## BaLiBS₃ (P2₁/c)
r²SCAN+rVV10 results
net spin moment: 0.00 μB/atom

## GaZn₂CuTe₄ (I4̄2m)
HSE06 results
net spin moment: 0.00 μB/atom

## Sn2(PO4)(OH) (P1)
r²SCAN+rVV10 results
net spin moment: 0.00 μB/atom

## Cs2MnAuAs (P4/nmm)
r²SCAN+rVV10 results
net spin moment: 0.00 μB/atom

## Os₂LuSi₂ (I4/mmm)
PBEsol results
net spin moment: 0.00 μB/atom

## BeNi₄B₄ (P4̄m2)
r2SCAN results
remark: the magnetic order is undecided
net spin moment: 0.02 μB/atom

## pašavaite (Pb₂Pd₃Te₂)
r²SCAN+rVV10 results
net spin moment: 0.00 μB/atom

## SiB4S4 (I-4)
r²SCAN+rVV10 results
net spin moment: 0.00 μB/atom